{"compound": "C₂₀H₁₄N₂S₆", "space_group": "P2₁/c, monoclinic", "system": "pressure: 1.5 GPa", "method": "PET-MAD-S 1.6+D3(BJ) (machine-learned potential)", "remark": "without LO-TO splitting", "maximum zone-center phonon frequency (no LO-TO splitting) [cm-1]": 3195}
{"compound": "Pd₆SbTe₂", "space_group": "I4mm, tetragonal", "method": "PET-OMat-S (machine-learned potential)", "remark": "without LO-TO splitting", "maximum zone-center phonon frequency (no LO-TO splitting) [cm-1]": 193}
{"compound": "Au₂PdIn", "space_group": "I4/mmm, tetragonal", "method": "PBEsol", "remark": "without LO-TO splitting", "maximum zone-center phonon frequency (no LO-TO splitting) [cm-1]": 152}
{"compound": "CsClF₂", "space_group": "P6₃/mmc, hexagonal", "method": "BLYP", "remark": "without LO-TO splitting", "maximum zone-center phonon frequency (no LO-TO splitting) [cm-1]": 541}
{"compound": "Zn₅In₂S₈", "space_group": "I-4m2, tetragonal", "method": "PET-OMat-S+D3(BJ) (machine-learned potential)", "remark": "without LO-TO splitting", "maximum zone-center phonon frequency (no LO-TO splitting) [cm-1]": 339}
{"compound": "ScTa₂Ga₄", "space_group": "I4/mmm, tetragonal", "method": "HSEsol", "remark": "without LO-TO splitting", "maximum zone-center phonon frequency (no LO-TO splitting) [cm-1]": 286}
{"compound": "Li2GeO3", "space_group": "Imm2", "method": "MACE-MPA-0 (machine-learned potential)", "remark": "without LO-TO splitting", "maximum zone-center phonon frequency (no LO-TO splitting) [cm-1]": 731}
{"compound": "ordered Mg₀.₅Hg₀.₅SnSb₂", "space_group": "I-4, tetragonal", "method": "PET-OMAD-S (machine-learned potential)", "remark": "without LO-TO splitting", "maximum zone-center phonon frequency (no LO-TO splitting) [cm-1]": 256}